Simulation summary

formula, symmetry, case, theory, refractive index at 589 nm (for photon energies below the direct gap), Δn at 589 nm (for hν < direct E_g)
Ba2In2O5, Ima2, "gap: G0W0, wavelength: 589, thickness: 500", "r2SCAN with independent particles and G0W0's gap, at 589 nm", 2.01, 0.086
Mg₂CaN₂, #164, "gap: HSE06, wavelength: 589, thickness: 500", "r2SCAN with independent particles and HSE06's gap, at 589 nm", 2.31, 0.098
ZrMgF₆, #225, "gap: HSE06, wavelength: 589, thickness: 500", "r2SCAN with independent particles and HSE06's gap, at 589 nm", 1.41, 0.000
MnGa2S4, I-4, "gap: HSE06, wavelength: 589, thickness: 500", "r2SCAN with independent particles and HSE06's gap, at 589 nm", 2.38, 0.022
Gd11Al20SbO48, F222, "gap: HSE06, wavelength: 589, thickness: 500", "r2SCAN with independent particles and HSE06's gap, at 589 nm", 1.90, 0.003